First-principles data

compound, space group, case, functional, average outward displacement of the defect's nearest neighbors [angstrom], maximum host-atom displacement Δr_max [angstrom]
gallium aluminum nitride (Ga2AlN3), Pm, "V(N)^{0} center (site 3 of 6), 24-atom simulation cell", r2SCAN meta-GGA, -0.053, 0.071
lanthanum gold gallium silicide (LaAu2GaSi), P4/nmm, "V(Si)^{0} center, 40-atom simulation cell", r2SCAN meta-GGA, 0.007, 0.103